crystal & case & functional & remark & dissociation energy D_0 [eV] \\
\hline
reaction CF$_{2}$BrI⁺(g) → CFBrI(g) + F⁺(g) & - & ωB97M-V//ωB97X-D3(BJ) & not checked against measurements & 12.35 \\
loss of O⁻ from gaseous Ta(O)H⁻ to give TaH & - & ωB97M-V//ωB97X-D3(BJ) & not checked against measurements; includes a large, rough spin-orbit shift; a ground state's spin is unsure & 7.70 \\
gas-phase dissociation MoCl5(OH)⁺ (rearranged) → MoCl5 + OH⁺ & - & ωB97M-V//ωB97X-D3(BJ) & not checked against measurements & 5.94 \\
gas-phase dissociation (CH2SiCl2)2⁻ → C2H3Cl4Si2⁻ (SMILES Cl[Si]1(Cl)[CH][Si](Cl)(Cl)C1) + H & parent molecule: 1,1,3,3-tetrachloro-1,3-disilacyclobutane & ωB97M-V//ωB97X-D3(BJ) & not checked against measurements & 1.53 \\